Calculated properties

1. BaGa [I4/mmm], (100) surface, 3.7 Å film: DFT (r2SCAN) surface energy σ 0.68 J/m²
2. Ba6Mg7 [No. 166], point defect In_Mg (3-fold site), 1 in every 14 substituted: DFT-LDA electronic DOS in a window of about ±0.4 eV centered on the Fermi energy 0.986 states/eV per atom
3. MoIr3Al2 [P4/mmm], (110) surface, 10.2 Å film: DFT (r2SCAN) average nearest-neighbour interatomic distance 2.541 Å, slab thickness between the outermost nuclei 8.611 Å, minimum interatomic distance 2.430 Å
4. Y8GeTe3Se3 [R-3m], I substituting for Te, 1 in 6: DFT (r2SCAN) energy of substitution 1.22 eV
5. Mg3Pt7 [No. 12]: EAM (force field) bulk modulus B_0 167 GPa
6. YSc2Cu [Cmcm], neutral Cu-on-Sc antisite, 32-atom cell, from the pure elements: vdW-DF2 (remark: doubtful: it includes the strain energy of another functional's geometry) ΔE_f 0.09 eV
7. Mg3HgS4 [No. 31], point defect P_S (site 1 of 3), 1 in every 16 substituted: r2SCAN0 (remark: doubtful) calculated largest E_g near the Fermi energy 2.429 eV
8. CuGe2As3 [No. 44]: WC (remark: doubtful: it includes the strain energy of another functional's geometry) ΔH_f 0.00 eV/atom
9. UAu2Al2 [No. 67], (110) face, 4.3 Å thick film: DFT (r2SCAN) (remark: not the ground state) magnetic moment 0.68 μ_B/atom
10. Co2NiCu2 [No. 166]: DFT (PBEsol) elastic constant C13 109.2 GPa, elastic constant C33 369.1 GPa, elastic constant C44 73.53 GPa, maximum atom-resolved spin moment 1.642 μ_B, ν_H 0.312, speed of sound (longitudinal, polycrystalline) 5.826 km/s
11. LaIr2SnSb [No. 129], (100) face, 4.4 Å thick film: TM (remark: doubtful) electronic DOS in a window of about ±0.2 eV centered on the Fermi energy 0.480 states/eV per atom
12. Au8AgZn6 [R-3], (10-11) surface, 11.9 Å film: DFT-LDA (remark: doubtful: it includes the strain energy of another functional's geometry) surface energy σ 1.02 J/m²